Computed values

MgO, platinum substitutional on magnesium, charge +1, spin 1/2, about D4h symmetry, nucleus: Mg with 6 O at 2.07 to 2.15 Å, 3.01 Å from the atom with the most spin, mean of 8 alike / HSE06 / quadrupole coupling eQVzz/h of ²⁵Mg 2.28 MHz / field-gradient asymmetry η 0.47 / net spin on the atom (in its Voronoi cell) -0.002 electrons